DFT results

Q: What does r²SCAN+U give for orthorhombic Cu3O5Sr2 [No. 65]?
A: The maximum local magnetic moment is 0.58 μB, the magnetisation μ0M is 0.00 T and the energy by which FM order is favored over the best competing order is -148 meV per magnetic atom.

Task: estimate the r²SCAN result for TaRhZn [P4/mmm].
Answer: formation enthalpy -0.39 eV atom⁻¹